Calculated properties

r²SCAN+rVV10 gives the reaction Ge-Se + HF → Ge-F + H-Se of one molecule with one Ge-Se bond in amorphous GeSe2 network (transition structure for scission of a representative 2.38 Å bond in a 80° Ge–Se–Ge bridge, target Ge bound to 4 Se, departing Se to 2 Ge) (remark: a learned potential made the glass) a net atomic charge on the attacked Ge (Bader) of 1.21 e, a partial charge (Bader) on the leaving Se of -0.54 e, a Bader charge q of the F from the incoming molecule of -0.72 e and a transferred-H Bader charge of 0.47 e.